DFT results

With one-shot HSE06 on r²SCAN+rVV10 orbitals and geometries, we obtain for a freestanding ZrO2 membrane with (100) faces and 5 cation layers, derived from the centrosymmetric Pbcn polymorph (indexed on a 5.0 × 5.6 × 5.2 Å cell, bare) (remark: not checked against measurements) an energy of the uncleaved crystal above the bulk monoclinic phase (space group P21/c) of 108.6 meV per cation.
With HSE06 on r²SCAN+rVV10 geometries, we obtain for a Pca2_1 HfO2 (001) slab in vacuum (2 cation layers) (polar axis c, with 1 × (F⁻ added on the positive face and O replaced by F on the negative face) per 26 Å² cell, faces named by its polarization as cut) (remark: not checked against measurements) an energy of the uncleaved crystal above the bulk monoclinic phase (space group P21/c) of 72.4 meV per cation.
Calculations on a Pca2_1 Hf0.5Zr0.5O2 (111) slab in vacuum (8 cation layers) (polar axis c, Hf and Zr in alternate planes, with 4 × (O replaced by 2 F) on each face per 45 Å² cell) with PBEsol on r²SCAN+rVV10 geometries (remark: not checked against measurements) yield an energy of the uncleaved crystal above the bulk monoclinic phase (space group P21/c) of 55.2 meV per cation and a vacuum level offset ΔE_vac (positive polar face minus negative polar face) of -2.57 eV.